crystal  symmetry  method  remark  magnetic moment [Bohr magnetons per atom]
HoIr  Pm-3m  vdW-DF3-opt2  4f moments left out  0.0
Zr2Ga  I4/mcm  revTPSS  -  0.0